First-principles data

Crystal  Symmetry  System  Method  Peak n-type power factor (PF) [μW/(cm K²)]
strontium zinc oxide (SrZn2O3)  Pmn21, no. 31  carriers: electrons  a model fitted to full electron-phonon transport (PBEsol, on bands fitted to HSE06's)  3
Cu2MgSiTe4  I-42m, no. 121  -  a model fitted to full electron-phonon transport (PBEsol, on bands fitted to HSE06's, with spin-orbit coupling)  18